We ran transition-state theory on rev-vdW-DF2//r²SCAN+rVV10 (no better than guessing on published processes) on the initial uptake of tetrakis(dimethylamido)molybdenum after the inhibitor aniline (100 Pa; a layer with a one-molecule gap in each cell wherever it stays) on bare W(110) versus amorphous Si3N4 with 4.3 NH2 and 4.3 NH per nm² (precursor at 10 Pa) (remark: this method missed its lab check on sticking probabilities; first steps on ideal surfaces, not a film's selectivity; one patch of a glass that a learned potential made; the reference surface relaxed to a lower form; the slab has a lower form; this approach missed its lab check on selectivity; uptake on W(110) may be too high) and found that its log10 of the uptake rate on W(110) over that on Si3N4 (150 °C) is 7.3, its log10 of the uptake rate on W(110) over that on Si3N4 (250 °C) is 7.2 and its log10 of the uptake rate on W(110) over that on Si3N4 (350 °C) is 7.1.